Computed values

Formula  Space group  Case  Method  Result
CdInNO  Pmc21  -  PBEsol+U+D4  volume 16 Å³ per atom
NiSi  Pmmn, No. 59  strained +2.25% in shear between [001] and [010]  PBEsol  density of states within about 0.2 eV of the Fermi energy 0.278 states/eV per atom; ⟨vF⟩ 5.771 10⁵ m/s; strain energy 2.356 meV per atom; tangential stress 2.966 GPa
Ta2V3Cu  R-3m, No. 166  -  HSE06  density of states within about 0.2 eV of the Fermi energy 0.671 states/eV per atom; Voigt–Reuss–Hill shear modulus 84.10 GPa; VRH-averaged elastic modulus E 222.4 GPa; C11 311.8 GPa; C12 167.8 GPa; C13 133.0 GPa
NaLaTe2  R-3m  -  r2SCAN  volume 35 Å³ per atom
MgIn2ZrN4  I-42m, No. 121  -  HSE12  electron effective mass 0.34 m_e
AgRhS2  R-3m, No. 166  -  LDA (VWN)  calculated band gap 0.5 eV
NiGa2S4  I-4, No. 82  -  r2SCAN+rVV10  net spin moment 0.3 μB per atom
ordered In0.8Ga0.2N  I-4, No. 82  -  r2SCAN  volume 15 Å³ per atom